{"compound": "Co–ligand bond scission in Co(CH3N(CH2)CH2CH2N(CH3)CH3)Cl2* giving CoCl2* + CH3N(CH2)CH2CH2N(CH3)CH3* over Si-terminated CoSi2(111)", "method": "harmonic transition-state theory on r²SCAN+rVV10//rev-vdW-DF2", "remark": "the same calculation in rev-vdW-DF2 missed its lab check on barriers; the saddle has no imaginary mode on a rigid slab; the saddle is mainly another motion than the bond's breaking", "log10 of the rate constant of the forward reaction in s⁻¹ at 200 °C": 13.0, "log10 of the rate constant of the forward reaction in s⁻¹ at 300 °C": 13.1, "log10 of the rate constant of the forward reaction in s⁻¹ at 400 °C": 13.1, "log10 of the reverse rate coefficient in s⁻¹ per surface site at 300 °C, for unit coverages of the reacting species": 8.6}
{"compound": "SiH2CH3(a) → CH3(a) + SiH2(a) on the tungsten (110) surface", "method": "harmonic transition-state theory on r²SCAN+rVV10//rev-vdW-DF2", "remark": "the same calculation in rev-vdW-DF2 missed its lab check on barriers", "log10 of the rate constant of the forward reaction in s⁻¹ at 200 °C": 0.9, "log10 of the rate constant of the forward reaction in s⁻¹ at 300 °C": 3.0, "log10 of the rate constant of the forward reaction in s⁻¹ at 400 °C": 4.5, "log10 of the reverse rate coefficient in s⁻¹ per surface site at 300 °C, for unit coverages of the reacting species": 1.5}
{"compound": "the reaction Al(N(CH3)2)(Cp)* → Al(Cp)* + N(CH3)2* on Al-terminated RuAl(100)", "method": "harmonic transition-state theory on r²SCAN+rVV10//rev-vdW-DF2", "remark": "the same calculation in rev-vdW-DF2 missed its lab check on barriers", "log10 of the rate constant of the forward reaction in s⁻¹ at 200 °C": 0.7, "log10 of the rate constant of the forward reaction in s⁻¹ at 300 °C": 3.2, "log10 of the rate constant of the forward reaction in s⁻¹ at 400 °C": 4.9, "log10 of the reverse rate coefficient in s⁻¹ per surface site at 300 °C, for unit coverages of the reacting species": 11.8}
{"compound": "the reaction CH3C(CH)(O)O* → CH3C(O)O* + CH* on Ru(10-11)", "method": "harmonic transition-state theory on r²SCAN+rVV10//rev-vdW-DF2", "remark": "the same calculation in rev-vdW-DF2 missed its lab check on barriers", "log10 of the rate constant of the forward reaction in s⁻¹ at 200 °C": 11.2, "log10 of the rate constant of the forward reaction in s⁻¹ at 300 °C": 11.6, "log10 of the rate constant of the forward reaction in s⁻¹ at 400 °C": 11.8, "log10 of the reverse rate coefficient in s⁻¹ per surface site at 300 °C, for unit coverages of the reacting species": -3.3}
{"compound": "dissociation of adsorbed SiClOC(CH3)(CHC(CH3)(O)) into adsorbed SiOC(CH3)(CHC(CH3)(O)) and an adsorbed Cl atom on the Si-terminated (111) surface of NiSi2", "method": "harmonic transition-state theory on optB88-vdW//rev-vdW-DF2", "remark": "the same calculation in rev-vdW-DF2 missed its lab check on barriers", "log10 of the rate constant of the forward reaction in s⁻¹ at 200 °C": 5.9, "log10 of the rate constant of the forward reaction in s⁻¹ at 300 °C": 7.1, "log10 of the rate constant of the forward reaction in s⁻¹ at 400 °C": 8.0, "log10 of the reverse rate coefficient in s⁻¹ per surface site at 300 °C, for unit coverages of the reacting species": 6.0}
{"compound": "NH* + O* → OH* + N* step on the Co/Si-terminated (100) facet of CoSi", "method": "harmonic transition-state theory on rev-vdW-DF2", "remark": "this method missed its lab check on barriers", "log10 of the forward rate constant in s⁻¹ at 200 °C, per site at unit coverages": 3.5, "log10 of the forward rate constant in s⁻¹ at 300 °C, per site at unit coverages": 5.2, "log10 of the forward rate constant in s⁻¹ at 400 °C, per site at unit coverages": 6.4, "log10 of the reverse rate coefficient in s⁻¹ per surface site at 300 °C, for unit coverages of the reacting species": 8.9}
{"compound": "decomposition of adsorbed SiHOCH(CH2N(CH3)2)(CH3) to adsorbed SiOCH(CH2N(CH3)2)(CH3) and adsorbed H over Cu(111)", "method": "harmonic transition-state theory on r²SCAN+rVV10//rev-vdW-DF2", "remark": "the same calculation in rev-vdW-DF2 missed its lab check on barriers; a lower path, on which other bonds change too, may exist", "log10 of the rate constant of the forward reaction in s⁻¹ at 200 °C": 8.5, "log10 of the rate constant of the forward reaction in s⁻¹ at 300 °C": 9.3, "log10 of the rate constant of the forward reaction in s⁻¹ at 400 °C": 9.9, "log10 of the reverse rate coefficient in s⁻¹ per surface site at 300 °C, for unit coverages of the reacting species": 9.8}
{"compound": "CH3NH2(ads) → CH3(ads) + NH2(ads) on ZrSi2(021) (Si termination, axis order c < a < b)", "method": "harmonic transition-state theory on rev-vdW-DF2", "remark": "this method missed its lab check on barriers", "log10 of the rate constant of the forward reaction in s⁻¹ at 200 °C": 0.1, "log10 of the rate constant of the forward reaction in s⁻¹ at 300 °C": 2.6, "log10 of the rate constant of the forward reaction in s⁻¹ at 400 °C": 4.4, "log10 of the reverse rate coefficient in s⁻¹ per surface site at 300 °C, for unit coverages of the reacting species": -13.9, "log10 of the reactive sticking probability at 300 °C": -5.4}
{"compound": "reaction NiCp2* + H* → Ni(Cp)* + CpH* on Ni-terminated δ-Ni2Si(100) (axes b < a < c)", "method": "harmonic transition-state theory on RPBE//rev-vdW-DF2", "remark": "the path may rise further; only an estimate, as no saddle converged", "log10 of the forward rate constant in s⁻¹ at 200 °C, per site at unit coverages": 0.2, "log10 of the forward rate constant in s⁻¹ at 300 °C, per site at unit coverages": 2.6, "log10 of the forward rate constant in s⁻¹ at 400 °C, per site at unit coverages": 4.3, "log10 of the reverse rate coefficient in s⁻¹ per surface site at 300 °C, for unit coverages of the reacting species": -13.4}
{"compound": "elementary step CH2NH* + * → CH2N* + H* on θ-CuAl2(001) with Al termination", "method": "harmonic transition-state theory on rev-vdW-DF2", "remark": "this method missed its lab check on barriers", "log10 of the rate constant of the forward reaction in s⁻¹ at 200 °C": 0.7, "log10 of the rate constant of the forward reaction in s⁻¹ at 300 °C": 3.0, "log10 of the rate constant of the forward reaction in s⁻¹ at 400 °C": 4.5, "log10 of the reverse rate coefficient in s⁻¹ per surface site at 300 °C, for unit coverages of the reacting species": 6.0, "log10 of the reactive sticking probability at 300 °C": 0.0}
{"compound": "CNH2(ads) → CNH(ads) + H(ads) on Al-terminated γ-TiAl(110)", "method": "harmonic transition-state theory on optB88-vdW//rev-vdW-DF2", "remark": "the same calculation in rev-vdW-DF2 missed its lab check on barriers", "log10 of the rate constant of the forward reaction in s⁻¹ at 200 °C": 2.0, "log10 of the rate constant of the forward reaction in s⁻¹ at 300 °C": 3.9, "log10 of the rate constant of the forward reaction in s⁻¹ at 400 °C": 5.3, "log10 of the reverse rate coefficient in s⁻¹ per surface site at 300 °C, for unit coverages of the reacting species": -0.6}
{"compound": "the reaction CH2CH* + O* → C2H2* + OH* on Mo(111)", "method": "harmonic transition-state theory on optB88-vdW//rev-vdW-DF2", "remark": "the same calculation in rev-vdW-DF2 missed its lab check on barriers", "log10 of the forward rate constant in s⁻¹ at 200 °C, per site at unit coverages": 3.2, "log10 of the forward rate constant in s⁻¹ at 300 °C, per site at unit coverages": 4.9, "log10 of the forward rate constant in s⁻¹ at 400 °C, per site at unit coverages": 6.2, "log10 of the reverse rate coefficient in s⁻¹ per surface site at 300 °C, for unit coverages of the reacting species": 3.9}
{"compound": "dissociation of cyclo[CCCHCHCH]* into cyclo[CCCCHCH]* and H* on Sc/Si-terminated ScSi(010) (c < a < b setting)", "method": "harmonic transition-state theory on r²SCAN+rVV10//rev-vdW-DF2", "remark": "the same calculation in rev-vdW-DF2 missed its lab check on barriers; the barrier may be too low, as DFT didn't follow the whole path", "log10 of the rate constant of the forward reaction in s⁻¹ at 200 °C": -1.4, "log10 of the rate constant of the forward reaction in s⁻¹ at 300 °C": 1.0, "log10 of the rate constant of the forward reaction in s⁻¹ at 400 °C": 2.8, "log10 of the reverse rate coefficient in s⁻¹ per surface site at 300 °C, for unit coverages of the reacting species": 2.3}
{"compound": "reaction MoF* + H* → Mo* + HF* on Mo/N-terminated β-Mo2N(001)", "method": "harmonic transition-state theory on r²SCAN+rVV10//rev-vdW-DF2", "remark": "the same calculation in rev-vdW-DF2 missed its lab check on barriers; the saddle is only one stage's, and another may be higher; DFT didn't follow the whole path", "log10 of the forward rate constant in s⁻¹ at 200 °C, per site at unit coverages": -14.2, "log10 of the forward rate constant in s⁻¹ at 300 °C, per site at unit coverages": -9.3, "log10 of the forward rate constant in s⁻¹ at 400 °C, per site at unit coverages": -5.9, "log10 of the reverse rate coefficient in s⁻¹ per surface site at 300 °C, for unit coverages of the reacting species": 10.9}
{"compound": "reaction TiCpCl3* → TiCpCl2* + Cl* on Si-terminated C54-TiSi2(111)", "method": "harmonic transition-state theory on r²SCAN+rVV10//rev-vdW-DF2", "remark": "the same calculation in rev-vdW-DF2 missed its lab check on barriers", "log10 of the rate constant of the forward reaction in s⁻¹ at 200 °C": 7.4, "log10 of the rate constant of the forward reaction in s⁻¹ at 300 °C": 8.2, "log10 of the rate constant of the forward reaction in s⁻¹ at 400 °C": 8.7, "log10 of the reverse rate coefficient in s⁻¹ per surface site at 300 °C, for unit coverages of the reacting species": 6.1, "log10 of the reactive sticking probability at 300 °C": -4.1}
{"compound": "reaction Rh(acac)2* → Rh(acac)* + acac* on Si-terminated MnP-type RhSi(011) (axes b < a < c)", "system": "acac: acetylacetonate", "method": "harmonic transition-state theory on RPBE//rev-vdW-DF2", "log10 of the rate constant of the forward reaction in s⁻¹ at 200 °C": 8.9, "log10 of the rate constant of the forward reaction in s⁻¹ at 300 °C": 9.5, "log10 of the rate constant of the forward reaction in s⁻¹ at 400 °C": 10.0, "log10 of the reverse rate coefficient in s⁻¹ per surface site at 300 °C, for unit coverages of the reacting species": 10.5}
{"compound": "reaction Al(CH3CH(CH2)CH3)(iPr-amd)* → Al(CH3CH(CH2)CH3)* + iPr-amd* on Al/Ni-terminated NiAl(110)", "system": "iPr-amd: N,N'-diisopropylacetamidinate", "method": "harmonic transition-state theory on rev-vdW-DF2", "remark": "this method missed its lab check on barriers; the saddle has no imaginary mode on a rigid slab; DFT didn't follow the whole path", "log10 of the rate constant of the forward reaction in s⁻¹ at 200 °C": 3.9, "log10 of the rate constant of the forward reaction in s⁻¹ at 300 °C": 5.6, "log10 of the rate constant of the forward reaction in s⁻¹ at 400 °C": 6.7, "log10 of the reverse rate coefficient in s⁻¹ per surface site at 300 °C, for unit coverages of the reacting species": 8.7}
{"compound": "elementary step BH3* + * → BH2* + H* on Co(0001)", "method": "harmonic transition-state theory on rev-vdW-DF2", "remark": "this method missed its lab check on barriers", "log10 of the rate constant of the forward reaction in s⁻¹ at 200 °C": 10.7, "log10 of the rate constant of the forward reaction in s⁻¹ at 300 °C": 11.3, "log10 of the rate constant of the forward reaction in s⁻¹ at 400 °C": 11.7, "log10 of the reverse rate coefficient in s⁻¹ per surface site at 300 °C, for unit coverages of the reacting species": 10.7, "log10 of the reactive sticking probability at 300 °C": 0.0}
{"compound": "surface reaction H2O_ads + Cl_ads → HCl_ads + OH_ads on Si-terminated tetragonal MoSi2(112)", "method": "harmonic transition-state theory on r²SCAN+rVV10//rev-vdW-DF2", "remark": "the same calculation in rev-vdW-DF2 missed its lab check on barriers; a lower minimum lies just before the saddle", "log10 of the forward rate constant in s⁻¹ at 200 °C, per site at unit coverages": 9.7, "log10 of the forward rate constant in s⁻¹ at 300 °C, per site at unit coverages": 10.0, "log10 of the forward rate constant in s⁻¹ at 400 °C, per site at unit coverages": 10.3}
{"compound": "Al(CH3)F(a) → AlF(a) + CH3(a) on the rhodium (111) surface", "method": "harmonic transition-state theory on r²SCAN+rVV10//rev-vdW-DF2", "remark": "the same calculation in rev-vdW-DF2 missed its lab check on barriers; the slab's lower magnetic state isn't used", "log10 of the rate constant of the forward reaction in s⁻¹ at 200 °C": 12.2, "log10 of the rate constant of the forward reaction in s⁻¹ at 300 °C": 12.2, "log10 of the rate constant of the forward reaction in s⁻¹ at 400 °C": 12.2, "log10 of the reverse rate coefficient in s⁻¹ per surface site at 300 °C, for unit coverages of the reacting species": 10.3}
{"compound": "decomposition of adsorbed SiBrCl2 to adsorbed SiBrCl and adsorbed Cl on silicon-terminated TiSi(210) (indexed with b < c < a)", "method": "harmonic transition-state theory on RPBE//rev-vdW-DF2", "log10 of the rate constant of the forward reaction in s⁻¹ at 200 °C": 11.4, "log10 of the rate constant of the forward reaction in s⁻¹ at 300 °C": 11.6, "log10 of the rate constant of the forward reaction in s⁻¹ at 400 °C": 11.8, "log10 of the reverse rate coefficient in s⁻¹ per surface site at 300 °C, for unit coverages of the reacting species": 10.7}
{"compound": "the reaction Al(CH3CH(CH2)CH3)F2* → Al(CH3CH(CH2)CH3)F* + F* on Al/Ir-terminated IrAl(110)", "method": "harmonic transition-state theory on rev-vdW-DF2", "remark": "this method missed its lab check on barriers", "log10 of the rate constant of the forward reaction in s⁻¹ at 200 °C": 5.0, "log10 of the rate constant of the forward reaction in s⁻¹ at 300 °C": 6.4, "log10 of the rate constant of the forward reaction in s⁻¹ at 400 °C": 7.4, "log10 of the reverse rate coefficient in s⁻¹ per surface site at 300 °C, for unit coverages of the reacting species": 11.7, "log10 of the reactive sticking probability at 300 °C": 0.0}
{"compound": "the reaction AlH2F* → AlH2* + F* on Al/Rh-terminated RhAl(110)", "method": "harmonic transition-state theory on optB88-vdW//rev-vdW-DF2", "remark": "the same calculation in rev-vdW-DF2 missed its lab check on barriers; the saddle has no imaginary mode on a rigid slab", "log10 of the rate constant of the forward reaction in s⁻¹ at 200 °C": -1.7, "log10 of the rate constant of the forward reaction in s⁻¹ at 300 °C": 0.6, "log10 of the rate constant of the forward reaction in s⁻¹ at 400 °C": 2.3, "log10 of the reverse rate coefficient in s⁻¹ per surface site at 300 °C, for unit coverages of the reacting species": 10.0, "log10 of the reactive sticking probability at 300 °C": 0.0}
{"compound": "decomposition of adsorbed Ta(NH3)Br2 to adsorbed Ta(NH2)Br2 and adsorbed H on the nitrogen-terminated (10-11) face of ε-TaN", "method": "harmonic transition-state theory on RPBE//rev-vdW-DF2", "log10 of the rate constant of the forward reaction in s⁻¹ at 200 °C": 2.8, "log10 of the rate constant of the forward reaction in s⁻¹ at 300 °C": 4.4, "log10 of the rate constant of the forward reaction in s⁻¹ at 400 °C": 5.4, "log10 of the reverse rate coefficient in s⁻¹ per surface site at 300 °C, for unit coverages of the reacting species": -5.9}
{"compound": "SiBrI3_ads → SiBrI2_ads + I_ads on silicon-terminated TaSi2(10-12)", "method": "harmonic transition-state theory on optB88-vdW//rev-vdW-DF2", "remark": "the same calculation in rev-vdW-DF2 missed its lab check on barriers", "log10 of the rate constant of the forward reaction in s⁻¹ at 200 °C": 11.2, "log10 of the rate constant of the forward reaction in s⁻¹ at 300 °C": 11.4, "log10 of the rate constant of the forward reaction in s⁻¹ at 400 °C": 11.6, "log10 of the reactive sticking probability at 300 °C": -0.1}
{"compound": "the reaction C2H5* → C2H4* + H* on Si-terminated tetragonal WSi2(112)", "method": "harmonic transition-state theory on optB88-vdW//rev-vdW-DF2", "remark": "the same calculation in rev-vdW-DF2 missed its lab check on barriers", "log10 of the rate constant of the forward reaction in s⁻¹ at 200 °C": -5.5, "log10 of the rate constant of the forward reaction in s⁻¹ at 300 °C": -2.3, "log10 of the rate constant of the forward reaction in s⁻¹ at 400 °C": -0.1, "log10 of the reverse rate coefficient in s⁻¹ per surface site at 300 °C, for unit coverages of the reacting species": 0.0}
{"compound": "elementary step C2H5* + * → C2H4* + H* on Ni(111)", "method": "harmonic transition-state theory on rev-vdW-DF2", "remark": "this method missed its lab check on barriers", "log10 of the rate constant of the forward reaction in s⁻¹ at 200 °C": 11.4, "log10 of the rate constant of the forward reaction in s⁻¹ at 300 °C": 11.6, "log10 of the rate constant of the forward reaction in s⁻¹ at 400 °C": 11.8, "log10 of the reverse rate coefficient in s⁻¹ per surface site at 300 °C, for unit coverages of the reacting species": 8.0}
{"compound": "O2* → 2 O* on the Si-terminated (110) surface of Mo5Si3", "method": "harmonic transition-state theory on RPBE//rev-vdW-DF2", "remark": "it probably has a faster way to split", "log10 of the rate constant of the forward reaction in s⁻¹ at 200 °C": 12.9, "log10 of the rate constant of the forward reaction in s⁻¹ at 300 °C": 13.0, "log10 of the rate constant of the forward reaction in s⁻¹ at 400 °C": 13.0, "log10 of the reverse rate coefficient in s⁻¹ per surface site at 300 °C, for unit coverages of the reacting species": -21.6, "log10 of the reactive sticking probability at 300 °C": 0.0}
{"compound": "dissociation of adsorbed SiH2OH into adsorbed SiHOH and adsorbed H on the Ru/Si-terminated (110) surface of CsCl-type RuSi", "method": "harmonic transition-state theory on rev-vdW-DF2", "remark": "this method missed its lab check on barriers", "log10 of the rate constant of the forward reaction in s⁻¹ at 200 °C": 8.8, "log10 of the rate constant of the forward reaction in s⁻¹ at 300 °C": 9.7, "log10 of the rate constant of the forward reaction in s⁻¹ at 400 °C": 10.3, "log10 of the reverse rate coefficient in s⁻¹ per surface site at 300 °C, for unit coverages of the reacting species": 10.6}
{"compound": "elementary step CH2C(CH2)OH* + * → CH2C(CH)OH* + H* on Ir(111)", "method": "harmonic transition-state theory on r²SCAN+rVV10//rev-vdW-DF2", "remark": "the same calculation in rev-vdW-DF2 missed its lab check on barriers", "log10 of the rate constant of the forward reaction in s⁻¹ at 200 °C": 8.1, "log10 of the rate constant of the forward reaction in s⁻¹ at 300 °C": 8.9, "log10 of the rate constant of the forward reaction in s⁻¹ at 400 °C": 9.5, "log10 of the reverse rate coefficient in s⁻¹ per surface site at 300 °C, for unit coverages of the reacting species": 6.9}
{"compound": "SiHCl3* ⟶ SiHCl2* + Cl* at the Si-terminated (011) facet of PtSi (lattice constants b < a < c)", "method": "harmonic transition-state theory on rev-vdW-DF2", "remark": "this method missed its lab check on barriers; the saddle is mainly another motion than the bond's breaking", "log10 of the rate constant of the forward reaction in s⁻¹ at 200 °C": 7.3, "log10 of the rate constant of the forward reaction in s⁻¹ at 300 °C": 8.2, "log10 of the rate constant of the forward reaction in s⁻¹ at 400 °C": 8.8, "log10 of the reverse rate coefficient in s⁻¹ per surface site at 300 °C, for unit coverages of the reacting species": -3.6, "log10 of the reactive sticking probability at 300 °C": -4.8}
{"compound": "the reaction IrCl3* + SiI3* → IrCl2* + SiClI3* on Si-terminated IrSi(011) (axes b < a < c)", "method": "harmonic transition-state theory on rev-vdW-DF2", "remark": "this method missed its lab check on barriers; a bond is so stretched that an adsorbate may be little more than its pieces; a lower path, on which other bonds change too, may exist; the barrier may be far too high, as the path may not begin at the reactant's lowest pose; further bonds break past the saddle", "log10 of the forward rate constant in s⁻¹ at 200 °C, per site at unit coverages": 0.4, "log10 of the forward rate constant in s⁻¹ at 300 °C, per site at unit coverages": 2.6, "log10 of the forward rate constant in s⁻¹ at 400 °C, per site at unit coverages": 4.1}